DFT results

| compound | symmetry | system | functional | result |
|---|---|---|---|---|
| ZnSc8In4O18 | P-3 | without spin polarization | r2SCAN | formation energy -2.9 eV per atom |
| Pd5Zn2As (201) surface | Pbam | - | r2SCAN | surface energy 1.2 J/m² |
| PrNi2Bi2 | P4/nmm | (103) surface, no spin | r2SCAN | surface energy 0.8 J/m² |
| La3Ag4In4 | Immm | - | r2SCAN | volume 26 Å³ per atom |
| Mg2Cd3Se5 (101) surface | I-4m2 | - | r2SCAN+rVV10 | surface energy 0.6 J/m² |
| K2MgSe2 | Ibam | - | r2SCAN+rVV10 | volume 30 Å³ per atom |
| LiMg5Ga3 | P63/mcm | - | r2SCAN | volume 19 Å³ per atom |
| Tl2SrTe2 | R-3m | - | optB86b-vdW | volume 36 Å³ per atom |